According to HSE, the neutral V(Ga) defect (9-fold site) in SrRhGa₆ in P4/mmm (32-atom supercell, elemental reference states) (remark: doubtful: it includes the strain energy of another functional's geometry) has a defect formation energy of 1.79 eV.

At the GGA-PBEsol level, the neutral Oᵢ defect in Li₃Tl in Fm-3m (in the lithium-rich limit, using a cell of 32 atoms) shows a defect formation energy of -3.45 eV.

At the HSE level, a neutral Al vacancy (next to 4 P) in In5Al2N2P5 in Imm2 (28-atom cell, from the pure elements) (remark: doubtful: it includes the strain energy of another functional's geometry) shows a defect formation energy of 4.94 eV.

According to SG4, the neutral Ruᵢ defect in Y₃Ru₃Zn₈ in C2/m (28-atom supercell, elemental reference states) (remark: doubtful: it includes the strain energy of another functional's geometry) has a defect formation energy of 0.96 eV.

According to GGA-PBEsol, the neutral Asᵢ defect in In₇P₃As₄ in Imm2 (28-atom supercell, elemental reference states) has a defect formation energy of 2.44 eV.

At the MACE-MPA-0 (machine-learned potential) level, the neutral V(S) defect (next to 2 Mn and 1 Ti) in a sheet of TiMn₂S₆ (27-atom supercell, elemental reference states) shows a defect formation energy of 1.14 eV.

According to N12, a neutral Ge vacancy (site 2 of 4) in Ge2Si in C2 (24-atom cell, Si-rich) (remark: doubtful: it includes the strain energy of another functional's geometry) has a defect formation energy of 2.33 eV.

According to r²SCAN, the neutral V(Bi) defect (site 2 of 2) in bismuth(III) selenide (Bi₂Se₃) in P-1 (in the bismuth-rich limit, using a cell of 30 atoms) has a defect formation energy of 3.99 eV.